Computed values

1. cubic copper (space group Fm-3m, #225), Si-Ti pair (Si on Cu's site and Ti on Cu's site), cell with 108 lattice sites, actual separation 3.57 Å, nominal site separation 3.57 Å, 4 mutual host neighbours: DFT-r2SCAN relaxation volume difference ΔΩ_rel (pair minus sum of isolated defects) -0.2 Å³, largest displacement among the host lattice atoms 0.05 angstrom, net Bader charge of silicon 0.11 e, nearest Si–Cu separation 2.51 angstrom, distance of the silicon atom from its nominal lattice position 0.01 angstrom, net Bader charge of titanium 1.38 e
2. reaction Ru(C2H5)Cp(CO)2* → Ru(C2H4)Cp(CO)2* + H* on Ru(10-15): harmonic transition-state theory on r2SCAN+rVV10//rev-vdW-DF2 (remark: the same calculation in rev-vdW-DF2 missed its lab check on barriers; an adsorbate's ring lies on the surface, and has nearly left its metal) log10 of the reverse rate coefficient in s⁻¹ per surface site at 300 °C, for unit coverages of the reacting species -14.5
3. planar-constrained hexagonal h-AlN with 16.7% of the cations replaced by Mg and 16.7% by Si, in-plane lattice fixed to that of wurtzite (0001) at +2% biaxial strain, one Al32Mg8Si8N48 special quasirandom structure: DFT-PBEsol (remark: not checked against measurements) cell parameter a 3.188 angstrom, unit-cell edge c 4.315 angstrom
4. amorphous oxide with a metal composition of In:Ga:Zn = 5:1:6, O atom (bonded to 3 In and 1 Zn; 3.99 Å from the defect) at interstitial H (charge -1; as H on metal; nearest metals In at 1.9 Å, In at 2.1 Å, Zn at 2.7 Å, Zn at 2.9 Å and In at 3.1 Å): LAK on r2SCAN geometries (remark: such values missed their lab check; a learned potential made the glass; usually not the lowest form at this charge) ¹⁷O quadrupole coupling C_Q (eQV_zz/h) -2.96 MHz